MnLi5 (Cmmm), on the lattice of MnPt5 | r2SCAN meta-GGA | density of states within about 0.2 eV of the Fermi level: 0.479 states/eV per atom | spin polarisation near the Fermi level: -24.13 % | largest spin moment on one atom: 4.406 μB
Nb3Al5 (Cmmm) | MS2 | formation energy: -0.33 eV per atom
LuZr2NbO8 (I-4) | DFT (PBEsol) | electron effective mass: 1.94 electron masses
ScIn2Te2S2 (Cm) | r²SCAN+SOC | volume: 27.1 Å³ per atom
Mg2Cd2HgTe5 (Imm2) | r2SCAN meta-GGA | volume: 34.7 Å³ per atom
HfTi2GeC4 (P3m1), on the lattice of HfTi2SiC4 | r²SCAN50 | theoretical smallest direct gap: 3.868 eV
double perovskite Ba2ScNbO6 (Fm-3m) | r²SCAN+D3(BJ)-ATM (remark: without LO-TO splitting) | highest zone-center phonon: 801 cm⁻¹
Cs4SSe (R-3m) | DFT (PBEsol) | mean electronic relative permittivity: 3.670 | long-wavelength refractive index (mean over directions): 1.916 | birefringence (extraordinary less ordinary index): 0.001
SrBaMgPAs (Cmc21) | r2SCAN meta-GGA | density: 3.969 g/cm³ | mean distance to the nearest neighbour: 2.837 Å | lattice constant a: 4.410 Å | lattice constant b: 16.37 Å | lattice constant c: 8.232 Å | mean distance from Ba to its 9 nearest neighbours: 3.436 Å
YPt5Te (P4/mmm) | PET-OMat-S (machine-learned potential) (remark: without LO-TO splitting) | highest zone-center phonon: 202 cm⁻¹
Mo2Si (I4/mmm) | DFT (PBEsol) | phonon-limited resistivity at 300 K: 32.2 μΩ cm
VClBr3 (Pmn21), at 2 GPa | r²SCAN+D3(BJ) | magnetic moment: 0.20 μB per atom
HfNb3CN3 (Amm2) | DFT (PBEsol) | elastic Debye temperature: 632.6 K
Al3GaS4Te2 (Cm) | HISS | theoretical smallest direct gap: 1.276 eV
SbAsS2F2 (Pmn21) | HSE06+D3(BJ) (remark: without LO-TO splitting) | highest zone-center phonon: 409 cm⁻¹
RbYSSe (R3m) | PET-OMAD-S+D3(BJ) (machine-learned potential) | volume: 26.7 Å³ per atom